{"compound": "Pa2Co", "space_group": "I4/mcm", "method": "r2SCAN", "net magnetic moment μ [μB per atom]": 0.00}
{"compound": "BeCN2", "space_group": "R3m", "method": "r2SCAN", "net magnetic moment μ [μB per atom]": 0.00}